Simulation summary

Crystal; Symmetry; Theory; Reflectance (450 nm) [%]; Reflectance (550 nm) [%]; Reflectance (633 nm) [%]; Reflectance (650 nm) [%]
tetragonal La-Rh-Pt-Ga compound La₂RhPt₄Ga₃; P4̄m2; r2SCAN; 47; 57; 58; 58